First-principles data

Crystal, Space group, System, Theory, Result
HP3-silicon disulfide, -, "(1 1 0)-oriented surface, 11.4 Å film", TPSS, valence band maximum below the vacuum level 6.9 eV
MnCo3, P4/mmm, "(110) surface, 5.9 Å film", DFT (PBEsol), magnetic moment 2.1 Bohr magnetons per atom
CoPt2Cu, "Pmmm, #47", "(1 1 0)-oriented surface, 8.6 Å film", EAM (force field), surface energy 2.4 J m⁻²
ordered GaSe0.75S0.25, "P3m1, #156", "Se_{S}^{×}, 32-atom cell, from the pure elements", SevenNet-0+D3(BJ) (machine-learned potential), E_f 0.2 eV